Computed values

Q: What does HSE give for trigonal Sc3N2 (space group #164) (+1.5% biaxial strain in the (0001) plane)?
A: The theoretical E_gap is 0.00 eV.